Computed values

When C$_{2}$H$_{2}$N$_{3}$⁻ in aqueous solution (singlet; ligand, in any protonation state: 1,2,3-triazole) is calculated with ωB97M-V/SMD//B3LYP-D4 with 12 explicit outer waters, the mean sum of IAO partial charges on the outer water molecules is -0.37 e.
When the monoanion [WO$_{3}$(OH)]⁻ in water solution (tetrahedral, singlet) is calculated with ωB97M-V/SMD//B3LYP-D4 with 12 explicit outer waters, the mean sum of IAO partial charges on the outer water molecules is -0.23 e.
We ran ωB97M-V/SMD//B3LYP-D4 with 12 explicit outer waters on water-solvated C$_{2}$H$_{2}$O$_{4}$ (singlet, protonated at carboxyl O ×2; ligand, in any protonation state: oxalate) and found that its mean sum of IAO partial charges on the outer water molecules is 0.19 e.
When C$_{2}$HO$_{4}$⁻ in aqueous solution (singlet, protonated at carboxyl O; ligand, in any protonation state: oxalate) is calculated with ωB97M-V/SMD//B3LYP-D4 with 12 explicit outer waters, the mean sum of IAO partial charges on the outer water molecules is -0.22 e.
When the dication [Hg(H$_{2}$O)$_{6}$]²⁺ in water (octahedral, singlet) is calculated with ωB97M-V/SMD//B3LYP-D4 with 12 explicit outer waters, the mean sum of IAO partial charges on the outer water molecules is 0.58 e.
We ran ωB97M-V/SMD//B3LYP-D4 with 12 explicit outer waters on the aqueous [Cu(OH)4]⁻ ion (square planar, singlet) and found that its mean sum of IAO partial charges on the outer water molecules is -0.44 e.
We ran ωB97M-V/SMD//B3LYP-D4 with 12 explicit outer waters on the monoanion [Mn(OH)$_{3}$(H$_{2}$O)$_{2}$]⁻ in water solution (trigonal bipyramidal, sextet) and found that its mean sum of IAO partial charges on the outer water molecules is -0.49 e.
When aqueous [Ir(OH)6]²⁻ (octahedral, doublet) is calculated with ωB97M-V/SMD//B3LYP-D4 with 12 explicit outer waters, the mean sum of IAO partial charges on the outer water molecules is -0.78 e.
We ran ωB97M-V/SMD//B3LYP-D4 with 12 explicit outer waters on aqueous [WO4]²⁻ (tetrahedral, singlet) and found that its mean sum of IAO partial charges on the outer water molecules is -0.58 e.
When the monoanion [Ru(OH)$_{4}$(H$_{2}$O)$_{2}$]⁻ in water solution (octahedral, doublet) is calculated with ωB97M-V/SMD//B3LYP-D4 with 12 explicit outer waters, the mean sum of IAO partial charges on the outer water molecules is -0.48 e.
When water-solvated C$_{7}$H$_{6}$O$_{3}$ (singlet, protonated at carboxyl O and phenolic O; ligand, in any protonation state: salicylate) is calculated with ωB97M-V/SMD//B3LYP-D4 with 12 explicit outer waters, the mean sum of IAO partial charges on the outer water molecules is -0.01 e.
We ran ωB97M-V/SMD//B3LYP-D4 with 12 explicit outer waters on water-solvated NH$_{2}$OH (singlet, protonated at O on N; ligand, in any protonation state: hydroxylamine) and found that its mean sum of IAO partial charges on the outer water molecules is -0.06 e.
When the monoanion [Pt(OH)$_{5}$(H$_{2}$O)]⁻ in water solution (octahedral, singlet) is calculated with ωB97M-V/SMD//B3LYP-D4 with 12 explicit outer waters, the mean sum of IAO partial charges on the outer water molecules is -0.48 e.
When aqueous [Al(OH)(H2O)5]²⁺ (octahedral, singlet) is calculated with ωB97M-V/SMD//B3LYP-D4 with 12 explicit outer waters, the mean sum of IAO partial charges on the outer water molecules is 0.66 e.
We ran ωB97M-V/SMD//B3LYP-D4 with 12 explicit outer waters on aqueous C7H6NO4⁺ (singlet, protonated at carboxyl O ×2 and ring N; ligand, in any protonation state: dipicolinate) and found that its mean sum of IAO partial charges on the outer water molecules is 0.30 e.
When [Pd(OH)$_{2}$(H$_{2}$O)$_{2}$] in water (square planar, singlet) is calculated with ωB97M-V/SMD//B3LYP-D4 with 12 explicit outer waters, the mean sum of IAO partial charges on the outer water molecules is 0.00 e.
When the dication [Ni(H$_{2}$O)$_{6}$]²⁺ in water (octahedral, triplet) is calculated with ωB97M-V/SMD//B3LYP-D4 with 12 explicit outer waters, the mean sum of IAO partial charges on the outer water molecules is 0.54 e.
We ran ωB97M-V/SMD//B3LYP-D4 with 12 explicit outer waters on aqueous [Sb(OH)3] (trigonal pyramidal, singlet) and found that its mean sum of IAO partial charges on the outer water molecules is -0.10 e.
When aqueous [Cd(H2O)7]²⁺ (capped trigonal prismatic, singlet) is calculated with ωB97M-V/SMD//B3LYP-D4 with 12 explicit outer waters, the mean sum of IAO partial charges on the outer water molecules is 0.58 e.
We ran ωB97M-V/SMD//B3LYP-D4 with 12 explicit outer waters on aqueous [W(OH)2(H2O)4]²⁺ (octahedral, triplet) and found that its mean sum of IAO partial charges on the outer water molecules is 0.76 e.
When aqueous [Fe(H2O)6]³⁺ (octahedral, sextet) is calculated with ωB97M-V/SMD//B3LYP-D4 with 12 explicit outer waters, the mean sum of IAO partial charges on the outer water molecules is 1.04 e.
When aqueous [Cr(H2O)6]²⁺ (octahedral, quintet) is calculated with ωB97M-V/SMD//B3LYP-D4 with 12 explicit outer waters, the mean sum of IAO partial charges on the outer water molecules is 0.55 e.
When aqueous-phase C$_{5}$H$_{10}$NO$_{2}$⁺ (singlet, protonated at amine N and carboxyl O; ligand, in any protonation state: L-prolinate) is calculated with ωB97M-V/SMD//B3LYP-D4 with 12 explicit outer waters, the mean sum of IAO partial charges on the outer water molecules is 0.20 e.
When water-solvated C$_{2}$H$_{8}$O$_{7}$P$_{2}$ (singlet, closed by a hydrogen bond from an acidic OH to another of its oxygens, protonated at alcohol O and phosphoryl O ×4; ligand, in any protonation state: 1-hydroxyethane-1,1-diphosphonate) is calculated with ωB97M-V/SMD//B3LYP-D4 with 12 explicit outer waters, the mean sum of IAO partial charges on the outer water molecules is 0.26 e.
When [AsO(OH)$_{3}$] in water (tetrahedral, singlet) is calculated with ωB97M-V/SMD//B3LYP-D4 with 12 explicit outer waters, the mean sum of IAO partial charges on the outer water molecules is 0.14 e.
We ran ωB97M-V/SMD//B3LYP-D4 with 12 explicit outer waters on water-solvated C$_{4}$H$_{13}$N$_{3}$ (singlet; ligand, in any protonation state: diethylenetriamine) and found that its mean sum of IAO partial charges on the outer water molecules is -0.35 e.
When [MoO(OH)$_{2}$(H$_{2}$O)$_{3}$]⁺ dissolved in water (octahedral, doublet) is calculated with ωB97M-V/SMD//B3LYP-D4 with 12 explicit outer waters, the mean sum of IAO partial charges on the outer water molecules is 0.42 e.
We ran ωB97M-V/SMD//B3LYP-D4 with 12 explicit outer waters on aqueous C4H6NO4⁻ (singlet, protonated at amine N; ligand, in any protonation state: iminodiacetate) and found that its mean sum of IAO partial charges on the outer water molecules is -0.45 e.
We ran ωB97M-V/SMD//B3LYP-D4 with 12 explicit outer waters on aqueous NH4⁺ (singlet) and found that its mean sum of IAO partial charges on the outer water molecules is 0.18 e.
When [CrO$_{2}$(OH)$_{2}$] in water (tetrahedral, singlet) is calculated with ωB97M-V/SMD//B3LYP-D4 with 12 explicit outer waters (remark: a species often fell apart among outer waters), the mean sum of IAO partial charges on the outer water molecules is 0.17 e.
We ran ωB97M-V/SMD//B3LYP-D4 with 12 explicit outer waters on aqueous [VO4]³⁻ (tetrahedral, singlet) and found that its mean sum of IAO partial charges on the outer water molecules is -0.94 e.
We ran ωB97M-V/SMD//B3LYP-D4 with 12 explicit outer waters on [Ge(OH)(H$_{2}$O)$_{2}$]⁺ dissolved in water (trigonal pyramidal, singlet) and found that its mean sum of IAO partial charges on the outer water molecules is 0.40 e.